DFT results

Co6TaW in P-6m2, hexagonal | PBEsol | magnetic moment: 0.00 μB per atom
cubic CaS(100)/tetragonal Th2N2Te(102) heterostructure | r2SCAN+rVV10 with HSE06 band edges | hole barrier from the film into the substrate: -1.76 eV | electron barrier from the substrate into the film: -0.406 eV
In0.4375Ga0.5625As0.375Sb0.625/In0.0625Al0.9375As0.9375Sb0.0625 on In0.625Al0.375As(001) | HSE06+SOC | electron barrier from the first layer into the second layer: 0.289 eV | hole barrier from the first layer into the second layer: 0.923 eV | computed Eg(first layer): 0.328 eV | computed Eg(second layer): 1.54 eV
trigonal Ag2F(10-10) deposited on tetragonal Nd2O2Te(103) | r2SCAN+rVV10 | minimum interfacial distance: 2.26 angstrom | dipole-induced potential shift at the interface: 0.637 eV
I41/a CaWO4(001) on Cmce Bi2TeO6(010) | r2SCAN+rVV10 with HSE06 band edges | hole barrier from the film into the substrate: -1.12 eV | electron barrier from the substrate into the film: 1.49 eV
R-3m NaInSe2(10-14) on R-3m KErS2(10-14) | r2SCAN+rVV10 | work of separation: 0.880 J m-2 | minimum interfacial distance: 2.71 angstrom | dipole-induced potential shift at the interface: 0.899 eV
cubic SrF2(110) deposited on cubic KZnF3(100), fit 3 | r2SCAN+rVV10 | work of separation: 1.06 J m-2 | minimum interfacial distance: 2.04 angstrom | dipole-induced potential shift at the interface: -1.12 eV
4H-CdBr2(0001) [4H polytype]/hexagonal TlInS2(0001) heterostructure | r2SCAN+rVV10 with HSE06 band edges | hole barrier from the film into the substrate: -3.64 eV | electron barrier from the substrate into the film: -0.540 eV
tetragonal AgAlS2(101) deposited on rhombohedral InGaZnO4(11-20) | r2SCAN+rVV10 | work of separation: 1.20 J m-2 | minimum interfacial distance: 1.69 angstrom | dipole-induced potential shift at the interface: 1.29 eV
orthorhombic Ni3B(011) deposited on cubic ZnS(110) | r2SCAN+rVV10 (remark: this method failed a lab check: work of separation) | work of separation: 1.98 J m-2
Hf3Si2 on top of InAs(100) | r2SCAN with HSE06 band edges (remark: this method failed a lab check: a barrier's change between two contacts on one III–V crystal; this method failed a lab check: a barrier's change between two nitrides or other such compounds on Si or Ge) | n-SBH: -0.376 eV | p-SBH: 0.625 eV
cubic ZnSe(110)/ferroelectric orthorhombic HfO2(110) heterostructure | r2SCAN+rVV10 with HSE06 band edges | hole barrier from the film into the substrate: 2.27 eV | electron barrier from the substrate into the film: -1.43 eV
R-3m MgCN2(01-12) on P3121 GeO2(10-10) | r2SCAN+rVV10 | minimum interfacial distance: 1.87 angstrom | dipole-induced potential shift at the interface: -1.73 eV
cubic FeRh(100) deposited on cubic SrS(100) | r2SCAN+rVV10 | minimum interfacial distance: 2.70 angstrom | dipole-induced potential shift at the interface: 1.85 eV
Y3Si5 on top of SiGe(110) | r2SCAN with HSE06 band edges | n-SBH: 0.854 eV | p-SBH: 0.181 eV
B1 KI(100)/tetragonal Ba2OTe(001) heterostructure | r2SCAN+rVV10 with HSE06 band edges | hole barrier from the film into the substrate: -1.41 eV | electron barrier from the substrate into the film: 0.882 eV
Co3CuSi8 in Pm-3m, cubic | r2SCAN | computed bandgap: 0.00 eV
cubic CdF2(110) covered by cubic TiW(110) [bcc (110)], fit 3 | r2SCAN+rVV10 with HSE06 band edges (remark: this method failed a lab check: a barrier's change between two metals on one substrate) | n-SBH: 0.0175 eV | p-SBH: 5.21 eV
TiSi on top of Si(110) | r2SCAN | specific interfacial energy: 1.39 J m-2
face-centered cubic Au(111) deposited on cubic ZnTe(111)A, fit 4 | r2SCAN+rVV10 | minimum interfacial distance: 2.72 angstrom | dipole-induced potential shift at the interface: 0.918 eV
t-ZrO2(001)/pyroxene-type BiGaO3(100) heterostructure, fit 2 | r2SCAN+rVV10 with HSE06 band edges | hole barrier from the film into the substrate: -0.693 eV | electron barrier from the substrate into the film: 2.06 eV
Fe2LaO5Ra in Pmma, orthorhombic | r2SCAN | average volume per atom: 13.8 Å^3/atom
P63/mmc Sr(0001) on Cmcm ZrSi2(021), fit 2 | r2SCAN+rVV10 | work of separation: 1.98 J m-2 | minimum interfacial distance: 3.00 angstrom | interfacial contact potential: -2.00 eV
tetragonal SnO2(101) covered by monoclinic Pd5B2(100) | r2SCAN+rVV10 with HSE06 band edges (remark: this method failed a lab check: a barrier's change between two metals on one substrate) | n-SBH: -0.252 eV | p-SBH: 3.10 eV
Sr2CaCd2Sb2F4 in I4/mmm | HSE06 | computed minimum direct band gap: 1.78 eV | computed band gap including spin-orbit coupling: 1.44 eV
cubic SrCl2(110)/chalcopyrite AgAlTe2(101) heterostructure | r2SCAN+rVV10 with HSE06 band edges | hole barrier from the film into the substrate: -3.19 eV | electron barrier from the substrate into the film: 1.50 eV
CrB-type BTa | r2SCAN | ΔEf: -0.89 eV atom⁻¹
4H-SiC channel with an a-LaScO3 dielectric | dielectric-dependent PBE0 (remark: a learned potential made the glass) | computed band-gap energy of the gate insulator: 5.46 eV
Pmc21 ScAlN2(110) [wurtzite (10-10)] on P21/m Zn3Mo2O9(001) | r2SCAN+rVV10 | work of separation: 1.89 J m-2 | minimum interfacial distance: 1.78 angstrom | dipole-induced potential shift at the interface: -0.666 eV
Ta4NiP in I422 | r2SCAN | magnetic moment: 0.00 μB per atom
In0.875Ga0.125As/In0.375Al0.625As0.125Sb0.875 on In0.875Al0.125As(001) | HSE06+SOC | electron barrier from the first layer into the second layer: 1.31 eV | hole barrier from the first layer into the second layer: -0.461 eV | computed Eg(first layer): 0.338 eV | computed Eg(second layer): 1.18 eV
trigonal MgI2(0001) deposited on cubic SrN2O6(111) | r2SCAN+rVV10 | work of separation: 0.141 J m-2 | minimum interfacial distance: 3.39 angstrom | dipole-induced potential shift at the interface: -0.0612 eV